Computed values

Task: estimate the r2SCAN meta-GGA result for cleavage on the (100) plane of CoSi (space group P213) (B20 structure, cut between atomic planes 1.28 Å apart, with Co and Si outermost on both sides) (remark: r2SCAN probably overstates the clean faces' magnetism).
Answer: rigid separation energy (at a rigid opening of 0.15 Å) 0.169 J/m², rigid separation energy (at a rigid opening of 0.3 Å) 0.571 J/m², rigid separation energy (at a rigid opening of 0.45 Å) 1.073 J/m², rigid separation energy (at a rigid opening of 0.49 Å) 1.213 J/m², rigid separation energy (at a rigid opening of 0.6 Å) 1.594 J/m² and rigid separation energy (at a rigid opening of 0.8 Å) 2.239 J/m²

Task: estimate the r2SCAN meta-GGA result for (100) cleavage through a layer of substitutional Se on Cu sites in Cu (space group Fm-3m, no. 225) (3.92 Se per nm² or 1 per 4 primitive cells of the plane, neutral cell, cut between atomic planes 1.79 Å apart).
Answer: rigid separation energy (at a rigid opening of 0.25 Å) 0.194 J/m², rigid separation energy (at a rigid opening of 0.45 Å) 0.493 J/m², rigid separation energy (at a rigid opening of 0.55 Å) 0.657 J/m², rigid separation energy (at a rigid opening of 0.65 Å) 0.821 J/m², rigid separation energy (at a rigid opening of 0.9 Å) 1.205 J/m² and rigid separation energy (at a rigid opening of 1.4 Å) 1.782 J/m²

Q: What does r2SCAN meta-GGA give for (111) cleavage of RuTi (space group Pm-3m, no. 221) (cut between atomic planes 0.89 Å apart, with Ti outermost on one side and Ru on the other) (remark: r2SCAN probably overstates the clean faces' magnetism)?
A: The rigid separation energy (at a rigid opening of 1.05 Å) is 3.208 J/m², the rigid separation energy (at a rigid opening of 1.4 Å) is 4.222 J/m², the rigid separation energy (at a rigid opening of 1.9 Å) is 5.223 J/m², the rigid separation energy (at a rigid opening of 2.6 Å) is 5.998 J/m², the rigid separation energy (at a rigid opening of 3.6 Å) is 6.448 J/m² and the rigid separation energy (rigidly separated, far apart) is 6.646 J/m².

Task: estimate the r2SCAN meta-GGA result for (100) cleavage through a layer of substitutional Nb on Ti sites in TiN (space group Fm-3m, no. 225) (2.79 Nb per nm² or 1 per 4 primitive cells of the plane, neutral cell, cut between atomic planes 2.12 Å apart, with Ti and N outermost on both sides).
Answer: rigid separation energy (at a rigid opening of 0.25 Å) 0.483 J/m², rigid separation energy (at a rigid opening of 0.38 Å) 0.896 J/m², rigid separation energy (at a rigid opening of 0.45 Å) 1.124 J/m², rigid separation energy (at a rigid opening of 0.65 Å) 1.728 J/m², rigid separation energy (at a rigid opening of 0.9 Å) 2.307 J/m² and rigid separation energy (at a rigid opening of 1.4 Å) 2.945 J/m²

Q: What does r2SCAN meta-GGA give for (211) cleavage of CoSi2 (space group Fm-3m, no. 225) (fluorite-type structure, cut between atomic planes 1.08 Å apart, with Co and Si outermost on both sides)?
A: The rigid separation energy (at a rigid opening of 1.05 Å) is 2.697 J/m², the rigid separation energy (at a rigid opening of 1.4 Å) is 3.368 J/m², the rigid separation energy (at a rigid opening of 1.9 Å) is 3.923 J/m², the rigid separation energy (at a rigid opening of 2.6 Å) is 4.234 J/m², the rigid separation energy (at a rigid opening of 3.6 Å) is 4.383 J/m² and the rigid separation energy (rigidly separated, far apart) is 4.441 J/m².

Task: estimate the r2SCAN meta-GGA result for (10-10) cleavage through a layer of substitutional Si on N sites in TaN (space group P-6m2, no. 187) (WC-type structure, 2.95 Si per nm² or 1 per 4 primitive cells of the plane, neutral cell, cut between atomic planes 1.70 Å apart, with N outermost on one side and Ta on the other) (remark: r2SCAN probably overstates the clean faces' magnetism; the guest affects this cut only indirectly).
Answer: rigid separation energy (at a rigid opening of 0.25 Å) 0.642 J/m², rigid separation energy (at a rigid opening of 0.45 Å) 1.640 J/m², rigid separation energy (at a rigid opening of 0.52 Å) 2.018 J/m², rigid separation energy (at a rigid opening of 0.65 Å) 2.715 J/m², rigid separation energy (at a rigid opening of 0.9 Å) 3.932 J/m² and rigid separation energy (at a rigid opening of 1.4 Å) 5.374 J/m²

Q: What does r2SCAN meta-GGA give for (100) cleavage through a layer of substitutional Bi on Mo sites in Mo (space group Im-3m, no. 229) (2.52 Bi per nm² or 1 per 4 primitive cells of the plane, neutral cell, cut between atomic planes 1.58 Å apart) (remark: r2SCAN probably overstates the clean faces' magnetism)?
A: The rigid separation energy (at a rigid opening of 0.25 Å) is 0.374 J/m², the rigid separation energy (at a rigid opening of 0.45 Å) is 0.956 J/m², the rigid separation energy (at a rigid opening of 0.65 Å) is 1.623 J/m², the rigid separation energy (at a rigid opening of 0.9 Å) is 2.443 J/m², the rigid separation energy (at a rigid opening of 1.4 Å) is 3.803 J/m² and the rigid separation energy (at a rigid opening of 2.2 Å) is 5.042 J/m².

Task: estimate the r2SCAN meta-GGA result for (01-12) cleavage through a layer of interstitial H in Al2O3 (space group R-3c, no. 167) (corundum-type structure, 2.05 H per nm² or 1 per 2 primitive cells of the plane, neutral cell, cut between atomic planes 1.35 Å apart, with O outermost on both sides).
Answer: rigid separation energy (at a rigid opening of 2.2 Å) 4.394 J/m² and rigid separation energy (rigidly separated, far apart) 4.619 J/m²

Q: What does r2SCAN meta-GGA give for (111) cleavage of CuPd (space group Pm-3m, no. 221) (cut between atomic planes 0.86 Å apart, with Cu outermost on one side and Pd on the other)?
A: The rigid separation energy (at a rigid opening of 0.15 Å) is 0.105 J/m², the rigid separation energy (at a rigid opening of 0.3 Å) is 0.350 J/m², the rigid separation energy (at a rigid opening of 0.45 Å) is 0.664 J/m², the rigid separation energy (at a rigid opening of 0.6 Å) is 1.002 J/m², the rigid separation energy (at a rigid opening of 0.8 Å) is 1.452 J/m² and the rigid separation energy (at a rigid opening of 1.05 Å) is 1.971 J/m².

Task: estimate the r2SCAN meta-GGA result for (100) cleavage of CuZn (space group Pm-3m, no. 221) (cut between atomic planes 1.46 Å apart, with Zn outermost on one side and Cu on the other).
Answer: rigid separation energy (at a rigid opening of 1.05 Å) 1.603 J/m², rigid separation energy (at a rigid opening of 1.4 Å) 2.121 J/m², rigid separation energy (at a rigid opening of 1.9 Å) 2.636 J/m², rigid separation energy (at a rigid opening of 2.6 Å) 3.023 J/m², rigid separation energy (at a rigid opening of 3.6 Å) 3.221 J/m² and rigid separation energy (rigidly separated, far apart) 3.285 J/m²

Task: estimate the DFT (PBEsol) result for (0001) cleavage through a layer of substitutional La on Co sites in Co (space group P63/mmc, no. 194) (4.78 La per nm² or 1 per 4 primitive cells of the plane, neutral cell, cut between atomic planes 1.98 Å apart).
Answer: rigid separation energy (at a rigid opening of 0.25 Å) 0.265 J/m², rigid separation energy (at a rigid opening of 0.45 Å) 0.690 J/m², rigid separation energy (at a rigid opening of 0.6 Å) 1.050 J/m², rigid separation energy (at a rigid opening of 0.65 Å) 1.170 J/m², rigid separation energy (at a rigid opening of 0.9 Å) 1.752 J/m² and rigid separation energy (at a rigid opening of 1.4 Å) 2.660 J/m²

Q: What does r2SCAN meta-GGA give for cleavage on the (110) plane of Si2N2O (space group Cmc21) (sinoite structure, axes c < b < a, cut between atomic planes 1.47 Å apart, with N outermost on both sides)?
A: The rigid separation energy (at a rigid opening of 1.4 Å) is 4.625 J/m², the rigid separation energy (at a rigid opening of 1.9 Å) is 5.273 J/m², the rigid separation energy (at a rigid opening of 2.6 Å) is 5.597 J/m², the rigid separation energy (at a rigid opening of 3.6 Å) is 5.707 J/m² and the rigid separation energy (rigidly separated, far apart) is 5.736 J/m².

Q: What does r2SCAN meta-GGA give for (100) cleavage of SiC (space group F-43m, no. 216) (cut between atomic planes 1.09 Å apart, with Si outermost on one side and C on the other)?
A: The rigid separation energy (at a rigid opening of 1.05 Å) is 7.364 J/m², the rigid separation energy (at a rigid opening of 1.4 Å) is 9.190 J/m², the rigid separation energy (at a rigid opening of 1.9 Å) is 10.133 J/m², the rigid separation energy (at a rigid opening of 2.6 Å) is 10.513 J/m² and the rigid separation energy (at a rigid opening of 3.6 Å) is 10.649 J/m².

Task: estimate the r2SCAN meta-GGA result for (001) cleavage through a layer of substitutional Co on Mo sites in MoSi2 (space group I4/mmm, no. 139) (C11b structure, 2.44 Co per nm² or 1 per 4 primitive cells of the plane, neutral cell, cut between atomic planes 1.33 Å apart, with Si outermost on both sides).
Answer: rigid separation energy (at a rigid opening of 2.2 Å) 4.195 J/m² and rigid separation energy (rigidly separated, far apart) 4.521 J/m²

Q: What does r2SCAN meta-GGA give for (110) cleavage through a layer of interstitial H in GaAs (space group F-43m, no. 216) (4.4 H per nm² or 1 per primitive cell of the plane, neutral cell, cut between atomic planes 2.00 Å apart, with Ga and As outermost on both sides) (remark: the guests' form in the crystal is probably only metastable)?
A: The rigid separation energy (rigidly separated, far apart) is 1.059 J/m².

Task: estimate the r2SCAN meta-GGA result for (10-10) cleavage through a layer of substitutional S on N sites in AlN (space group P63mc, no. 186) (wurtzite structure, 1.62 S per nm² or 1 per 4 primitive cells of the plane, neutral cell, cut between atomic planes 1.79 Å apart, with Al and N outermost on both sides).
Answer: rigid separation energy (rigidly separated, far apart) 5.058 J/m²